With r2SCAN+D3(BJ), we obtain for a neutral As-on-P antisite in B₄PAsSb₂ (I4̄2m) (40-atom cell, from the pure elements) (remark: doubtful: it includes the strain energy of another functional's geometry) a formation enthalpy of 0.58 eV.
With N12-SX, we obtain for a (101̄0)-oriented beryllium nitride surface (P6₃/mmc) (7.4 Å film) an EA of 1.59 eV.
Calculations on alpha-iron(II) molybdate (C2/m) with GGA-PBEsol yield a D(E) averaged from about 0.4 eV below to about 0.4 eV above E_F of 0.369 states/eV per atom, a near-E_F spin polarization of -99.45 % and a highest spin magnetic moment among all atomic sites of 3.413 μ_B.
Calculations on a neutral vacant Ti site (site 1 of 2) in Ti₃C₂O (C2/m) (36-atom cell) with r²SCAN yield a mean outward relaxation of the nearest neighbours around the defect of 0.088 Å and a maximum host-atom displacement Δr_max of 0.136 Å.
With r²SCAN, we obtain for Zr5TiBSb2 (Amm2) a volume per atom of 20.0 Å^3/atom.
Calculations on a sheet of AgHS (Aem2) (1 layer) with rVV10 yield a computed bandgap energy of 2.04 eV.
With r²SCAN, we obtain for Al substituting for Co in ScFeCo2C (P4/mmm) (1 in 12) (remark: doubtful) a D(E) averaged from about 0.4 eV below to about 0.4 eV above E_F of 0.470 states/eV per atom, a near-E_F spin polarization of -9.47 %, a M_tot per cell of 8.65 μ_B and a highest spin magnetic moment among all atomic sites of 1.784 μ_B.
With r²SCAN, we obtain for a (11-20) film of BiZrHfSb (about 10 Å thick, with Pb for the outermost Bi) a workfunction of 3.99 eV.